{"compound": "TaNbN2", "space_group": "P4/mmm", "method": "MACE-MPA-0 (machine-learned potential)", "elastic constant C11 [GPa]": 400.7, "elastic constant C12 [GPa]": 403.4, "elastic constant C13 [GPa]": 206.5, "elastic constant C33 [GPa]": 583.6, "elastic constant C44 [GPa]": -10.75}
{"compound": "Nb₃Au₅", "space_group": "#229", "method": "GGA-PBEsol", "remark": "doubtful: the cell is unstable against strain in DFT", "elastic constant C11 [GPa]": 151.8, "elastic constant C12 [GPa]": 207.9, "elastic constant C44 [GPa]": 64.28}
{"compound": "RuRhAgCu", "space_group": "#216", "method": "GGA-PBEsol", "remark": "doubtful: the cell is unstable against strain in DFT", "elastic constant C11 [GPa]": 184.8, "elastic constant C12 [GPa]": 208.0, "elastic constant C44 [GPa]": 110.4}
{"compound": "Li2CP2", "space_group": "I4/mmm", "method": "GGA-PBEsol", "elastic constant C11 [GPa]": 35.37, "elastic constant C12 [GPa]": 12.41, "elastic constant C13 [GPa]": 18.61, "elastic constant C33 [GPa]": 24.44, "elastic constant C44 [GPa]": -0.36}
{"compound": "AgHF2", "space_group": "R-3m", "system": "on the lattice of NaHF2", "method": "PET-OMAD-S (machine-learned potential)", "elastic constant C11 [GPa]": 53.54, "elastic constant C12 [GPa]": 93.39, "elastic constant C13 [GPa]": 105.6, "elastic constant C33 [GPa]": 117.8, "elastic constant C44 [GPa]": -17.47}
{"compound": "CdSeO₃ (cadmium selenite)", "space_group": "#167", "method": "GGA-PBEsol", "remark": "doubtful: the cell is unstable against strain in DFT", "elastic constant C11 [GPa]": -128.9, "elastic constant C12 [GPa]": 357.0, "elastic constant C13 [GPa]": 56.95, "elastic constant C33 [GPa]": 78.11, "elastic constant C44 [GPa]": 18.06}
{"compound": "TiGe₃", "space_group": "#139", "method": "r2SCAN meta-GGA", "remark": "doubtful: the cell is unstable against strain in DFT", "elastic constant C11 [GPa]": 128.4, "elastic constant C12 [GPa]": 128.0, "elastic constant C13 [GPa]": 59.65, "elastic constant C33 [GPa]": 116.2, "elastic constant C44 [GPa]": -23.17}
{"compound": "HfAlCN", "space_group": "#156", "method": "PET-OMAD-S (machine-learned potential)", "remark": "doubtful: the cell is unstable against strain in DFT", "elastic constant C11 [GPa]": 438.6, "elastic constant C12 [GPa]": 103.4, "elastic constant C13 [GPa]": 20.69, "elastic constant C33 [GPa]": 570.9, "elastic constant C44 [GPa]": -289.0}
{"compound": "TiRuCN", "space_group": "#156", "method": "GGA-PBEsol", "remark": "doubtful: the cell is unstable against strain in DFT", "elastic constant C11 [GPa]": 285.7, "elastic constant C12 [GPa]": 119.9, "elastic constant C13 [GPa]": 18.42, "elastic constant C33 [GPa]": 109.0, "elastic constant C44 [GPa]": -216.7}
{"compound": "SrZn₂Sb₂", "space_group": "#164", "method": "PET-OMAD-S (machine-learned potential)", "elastic constant C11 [GPa]": 87.27, "elastic constant C12 [GPa]": 27.50, "elastic constant C13 [GPa]": 30.33, "elastic constant C33 [GPa]": 70.16, "elastic constant C44 [GPa]": -0.70}
{"compound": "Au2AgSn", "space_group": "P-6m2", "method": "MACE-MPA-0 (machine-learned potential)", "elastic constant C11 [GPa]": 66.15, "elastic constant C12 [GPa]": 76.66, "elastic constant C13 [GPa]": 61.65, "elastic constant C33 [GPa]": 117.9, "elastic constant C44 [GPa]": 20.15}
{"compound": "NaNSe₃", "space_group": "#167", "method": "GGA-PBEsol", "remark": "doubtful: the cell is unstable against strain in DFT", "elastic constant C11 [GPa]": -13.67, "elastic constant C12 [GPa]": 70.29, "elastic constant C13 [GPa]": 13.57, "elastic constant C33 [GPa]": 21.02, "elastic constant C44 [GPa]": 6.19}
{"compound": "CaAuP", "space_group": "#216", "method": "GGA-PBEsol", "remark": "doubtful: the cell is unstable against strain in DFT", "elastic constant C11 [GPa]": 99.75, "elastic constant C12 [GPa]": 61.58, "elastic constant C44 [GPa]": -6.10}
{"compound": "TaWAl₄", "space_group": "#123", "method": "r2SCAN meta-GGA", "remark": "doubtful: the cell is unstable against strain in DFT", "elastic constant C11 [GPa]": 115.0, "elastic constant C12 [GPa]": 212.6, "elastic constant C13 [GPa]": 120.2, "elastic constant C33 [GPa]": 217.6, "elastic constant C44 [GPa]": 138.8}
{"compound": "YBi₂O₄F", "space_group": "#123", "method": "PET-OMat-S (machine-learned potential)", "remark": "doubtful: the cell is unstable against strain in DFT", "elastic constant C11 [GPa]": 170.7, "elastic constant C12 [GPa]": 87.74, "elastic constant C13 [GPa]": 29.50, "elastic constant C33 [GPa]": 119.5, "elastic constant C44 [GPa]": -42.77}
{"compound": "Cd2ZnGe", "space_group": "F-43m", "method": "GGA-PBEsol", "remark": "doubtful: the cell is unstable against strain in DFT", "elastic constant C11 [GPa]": 54.24, "elastic constant C12 [GPa]": 74.78, "elastic constant C44 [GPa]": 0.16}